First-principles data

According to r2SCAN, Ag2La2Mg3 (space group C2/m) has a La 5d PDOS at E_F (states/eV/La atom) of 1.33, a La 4f PDOS at E_F (states/eV/La atom) of 0.12 and an Ag 4d PDOS at E_F (states/eV/Ag atom) of 0.038.
According to HSE06, AgAuSe (space group P21) has a calculated energy gap of 0.13 eV.